DFT results

β-Si3N4 (P63/m), Si on N's site, charge +2, spin 1/2, on the N site with 3 Si at a mean 1.73 Å, about C1 symmetry, nucleus: N with 3 Si at 1.71 to 1.74 Å, 2.97 Å from the atom with the most spin / DD-PBE0 on HSE06 geometries / a_iso(¹⁴N) 12.2 MHz / dipolar hyperfine coupling T of ¹⁴N (A∥ = A_iso + 2T) 3.73 MHz / quadrupolar coupling constant CQ for nitrogen-14 -1.80 MHz / net spin within the atom's Voronoi cell 0.070 electrons
GaN, V_Ga-Mg_Ga associate, charge -1, spin 3/2, about C1 symmetry, nucleus: N with 2 Ga at 1.89 Å and 1 Mg at 2.01 Å, with the most spin / HSE06 / a_iso(¹⁴N) 11.0 MHz / dipolar hyperfine coupling T of ¹⁴N (A∥ = A_iso + 2T) 12.5 MHz / quadrupolar coupling constant CQ for nitrogen-14 4.86 MHz / η 0.56 / net spin within the atom's Voronoi cell 0.848 electrons / s-orbital spin population in the atom's PAW sphere 0.022 electrons